PBEsol gives Ti6CuAl2 (space group P-62m) a formation energy of -0.2 eV/atom. SCAN+rVV10 gives CaIr2Sn2 (space group P4/nmm) (remark: doubtful: it includes the strain energy of another functional's geometry) a formation energy of -0.5 eV/atom.